TaWN2 (P3m1), (11-20) surface, 6.0 Å film by DFT-LDA -> surface energy 1.66 J/m2
Ga2Al2PN3 (110) (Fmm2, #42), 9.5 Å thick film by DFT (PBE) -> surface energy 1.74 J/m2